We ran r2SCAN+D3(BJ) on a Se atom occupying a S lattice site (site 2 of 2) in Al2S2ClBr (No. 8) (on 1 of 12 sublattice sites) and found that its cell length a is 13.93 angstrom, its lattice parameter b is 3.683 angstrom, its lattice constant c is 6.613 angstrom, its average distance from the dopant site to its 3 nearest neighbors is 2.420 angstrom and its volume change per atom is 0.817 %. When SmTlSe2 (R-3m) is calculated with PBEsol, the cell length a is 4.238 angstrom, the lattice constant c is 22.20 angstrom, the mass density is 7.396 g/cc, the average distance from each atom to its closest neighbor is 2.992 angstrom and the mean Tl–neighbor distance (6 nearest neighbors) is 3.241 angstrom. Measurements on it find a = 4.27, c = 23.1 Å (α-NaFeO2 type). Measurements on SmTlSe2 (monoclinic) find a density of 6.94 g/cm³ (X-ray). When a Si atom occupying a Sb lattice site in K2TlSbCl6 (No. 146) (on 1 of 4 sublattice sites) is calculated with PBEsol, the cell length a is 7.524 angstrom, the lattice constant c is 19.26 angstrom, the average distance from the dopant site to its 6 nearest neighbors is 2.376 angstrom and the volume change per atom is -3.946 %. When a Ni atom occupying a Zr lattice site in t-zirconium(IV) oxide (on 1 of 8 sublattice sites) is calculated with PBEsol, the cell length a is 3.591 angstrom, the lattice constant c is 5.079 angstrom, the average distance from the dopant site to its 4 nearest neighbors is 1.872 angstrom and the volume change per atom is -1.527 %. When Fe substituting for Co (9-fold site) in Co5Sn7 (I4mm) (1 in 15) is calculated with r2SCAN, the cell length a is 8.218 angstrom, the lattice constant c is 6.196 angstrom, the average distance from the dopant site to its 9 nearest neighbors is 2.583 angstrom and the volume change per atom is 0.035 %. When TlSe-type InGaTe2 is calculated with r2SCAN, the cell length a is 8.542 angstrom and the lattice constant c is 6.784 angstrom. When CrIr5 (No. 189) is calculated with PBEsol, the cell length a is 4.685 angstrom, the lattice constant c is 4.295 angstrom, the mass density is 20.61 g/cc, the average distance from each atom to its closest neighbor is 2.649 angstrom and the shortest interatomic distance is 2.642 angstrom. When Nb3MoRu (No. 63) is calculated with r2SCAN, the cell length a is 4.521 angstrom, the lattice parameter b is 16.23 angstrom, the lattice constant c is 4.517 angstrom, the mass density is 9.533 g/cc, the average distance from each atom to its closest neighbor is 2.753 angstrom and the shortest interatomic distance is 2.746 angstrom. When In2GaAl3P6 (C2) is calculated with r2SCAN, the cell length a is 5.604 angstrom, the lattice parameter b is 16.89 angstrom and the lattice constant c is 5.604 angstrom. When Ni3AuPb6 (No. 12) is calculated with r2SCAN, the cell length a is 7.744 angstrom, the lattice parameter b is 4.459 angstrom, the lattice constant c is 13.31 angstrom, the mass density is 11.90 g/cc, the average distance from each atom to its closest neighbor is 2.751 angstrom and the mean Pb–neighbor distance (4 nearest neighbors) is 2.816 angstrom. When Sc6AlSn (No. 123) is calculated with r2SCAN, the cell length a is 4.467 angstrom and the lattice constant c is 8.942 angstrom. We ran r2SCAN+rVV10 on SnNb2MoS8 (No. 156) and found that its cell length a is 3.362 angstrom and its lattice constant c is 24.56 angstrom. When Se substituting for O (site 1 of 3) in NaPb2O6I (P21/c) (1 in 24) is calculated with HSE06, the cell length a is 5.996 angstrom, the lattice parameter b is 5.799 angstrom, the lattice constant c is 10.42 angstrom, the d_avg (doped site to nearest atom) is 2.506 angstrom and the volume change per atom is 6.125 %. We ran PBEsol on CoIn2 (No. 140) and found that its cell length a is 6.222 angstrom, its lattice constant c is 5.663 angstrom, its mass density is 8.744 g/cc, its average distance from each atom to its closest neighbor is 2.648 angstrom and its mean Co–neighbor distance (10 nearest neighbors) is 2.685 angstrom. As measured, CoIn2 (CuMg2 type, Fddd) has a density of 8.68 g/cm³. When Sn2SSe3 (No. 8) is calculated with HSE06+D3, the cell length a is 25.98 angstrom, the lattice parameter b is 3.775 angstrom, the lattice constant c is 6.526 angstrom, the mass density is 5.426 g/cc, the average distance from each atom to its closest neighbor is 2.635 angstrom and the β (conventional cell) is 104.4 deg. We ran r2SCAN on a Zn atom occupying a Cu lattice site in Hf4CuP (No. 124) (on 1 of 4 sublattice sites) and found that its cell length a is 6.451 angstrom, its lattice constant c is 5.234 angstrom, its average distance from the dopant site to its 10 nearest neighbors is 2.764 angstrom and its volume change per atom is 0.501 %. We ran r2SCAN on a Pt atom occupying an Ag lattice site in Y2RuAgC (No. 123) (on 1 of 6 sublattice sites) and found that its cell length a is 4.982 angstrom, its lattice constant c is 3.863 angstrom, its average distance from the dopant site to its 22 nearest neighbors is 3.579 angstrom and its volume change per atom is -0.530 %. We ran r2SCAN on Ag2Ti2HfS6 (No. 162) and found that its cell length a is 6.110 angstrom and its lattice constant c is 6.533 angstrom. We ran PBEsol on CoPt2Ni3 (No. 156) and found that its cell length a is 2.625 angstrom, its lattice constant c is 12.37 angstrom, its mass density is 14.07 g/cc, its average distance from each atom to its closest neighbor is 2.526 angstrom and its shortest interatomic distance is 2.432 angstrom. When a Ge atom occupying a S lattice site in B1 lead monosulfide (on 1 of 16 sublattice sites) is calculated with r2SCAN+rVV10, the cell length a is 5.935 angstrom, the average distance from the dopant site to its 6 nearest neighbors is 2.960 angstrom and the volume change per atom is -0.620 %. We ran HSE06+D3 on Hf3S5Te (No. 157) and found that its cell length a is 6.353 angstrom, its lattice constant c is 6.345 angstrom, its mass density is 6.165 g/cc, its average distance from each atom to its closest neighbor is 2.564 angstrom and its average interlayer spacing is 6.345 angstrom. When Cs4Au3Ag (Pmm2) is calculated with r2SCAN, the cell length a is 4.988 angstrom, the lattice parameter b is 5.119 angstrom and the lattice constant c is 12.86 angstrom. When VCr4Al (No. 123) is calculated with PBEsol, the cell length a is 2.881 angstrom, the lattice constant c is 8.700 angstrom, the mass density is 6.576 g/cc, the average distance from each atom to its closest neighbor is 2.450 angstrom and the shortest interatomic distance is 2.397 angstrom. When Mn substituting for Fe (next to 4 Fe and 4 Ni) in Fe6Co2PtNi (P4mm) (4.17% Mn) is calculated with PBEsol, the cell length a is 2.743 angstrom, the lattice constant c is 15.34 angstrom, the average distance from the dopant site to its 8 nearest neighbors is 2.433 angstrom and the volume change per atom is 0.092 %.